Within r²SCAN, an O atom (bonded to 1 In and 2 Ga; 3.74 Å from the defect) at interstitial H (charge +1; as a hydroxyl; nearest metals Zn at 2.2 Å, Zn at 2.4 Å, In at 2.5 Å, Ga at 2.7 Å and Ga at 2.8 Å) in non-crystalline InGaZnO4 (remark: such values missed their lab check; a learned potential made the glass) is found to have a C_Q(¹⁷O) of 4.40 MHz and an asymmetry parameter η of the electric field gradient tensor of 0.06.

The reaction O-H* + Ru(EtCp)(dmpd) → O-Ru(EtCp)* + Hdmpd (Ru(EtCp)(dmpd) = (2,4-dimethylpentadienyl)(ethylcyclopentadienyl)ruthenium) at a full inhibitor layer of trimethoxy(propyl)silane (bound by Si(nPr)(OMe)3 + H* → SiC5H13O2* + CH4O; 2.8 per nm²), less one molecule per cell, on amorphous SiO2 with 4.1 OH per nm² (1.45 nm² cell, gas at 10 Pa) was studied in transition-state theory on r2SCAN+rVV10 (remark: not checked against measurements; one patch of a glass that a learned potential made; the slab has a lower form; with estimated vibrations), where its E_a(from adsorbed state, 250 °C) in the Arrhenius rate law equals 1.04 eV, its log10 of the prefactor of the reaction from the adsorbed state in s⁻¹ at 250 °C equals 12.6, its lg(k/s⁻¹) for the reaction starting from the adsorbed state, 250 °C equals 2.6, its log10 of the reverse rate constant in s⁻¹ at 250 °C equals 11.3, its E_a,des of the gaseous product at 250 °C (Arrhenius) equals 1.31 eV and its log10 of the pre-exponential factor for product desorption in s⁻¹ at 250 °C equals 19.6.